[HSE06] O12Pb4SnTi2Zr (space group Fmm2, no. 42) (remark: doubtful: the cell and its end members may not have kept one structure): alloy formation enthalpy from the Pmm2 parent compounds Pb2TiSnO6 and Pb2TiZrO6 = -5.969 meV per atom